1. InGaZnO4 in the amorphous state, O atom (bonded to 3 Ga; 3.29 Å from the defect) at an O vacancy (charge 0; the missing O was bonded to 1 In, 2 Ga and 1 Zn; nearest metals Ga at 1.5 Å, Ga at 1.7 Å, Zn at 2.2 Å, In at 2.4 Å and Ga at 3.5 Å): LAK on r2SCAN geometries (remark: such values missed their lab check; a learned potential made the glass) nuclear quadrupole coupling constant C_Q of ¹⁷O 5.14 MHz